Formula & Space group & System & Theory & Remark & Result \\
\hline
F-43m BP(110) on P21/c La2SiO5(010) & - & - & r²SCAN+rVV10 with HSE06 band edges & - & valence offset (film less substrate) 2.03 eV; conduction offset (film less substrate) -2.26 eV \\
Rb2SiAs2 & Ibam & (130) surface & DFT (r2SCAN) & - & surface energy 0.21 J/m2 \\
SrSn(111)/Bi2O2Se(101) & - & - & r²SCAN+rVV10 with HSE06 band edges & this method failed a lab check: a barrier's change between two metals on one substrate & electron barrier -0.597 eV; hole barrier 1.55 eV \\
BaZrO3(100) with a KCl(100) overlayer & - & - & r²SCAN+rVV10 & - & work of separation 1.20 J/m²; shortest distance across 2.68 Å; interface dipole 0.00753 eV \\